First-principles data

According to HSE06, the Te_P-V_Ga complex in cubic gallium phosphide (charge +1, spin 3/2, about C3v symmetry, nucleus: P with 3 Ga at 2.35 to 2.37 Å, with the most spin, mean of 3 alike) (remark: the ground state is unsure; the isotropic part lacks core polarization) has a ³¹P HFC Axx (principal value of smallest magnitude) of 36.3 MHz, a ³¹P principal hyperfine coupling constant (intermediate in magnitude) of 36.4 MHz and a largest-magnitude principal value of the ³¹P hyperfine tensor of 253 MHz.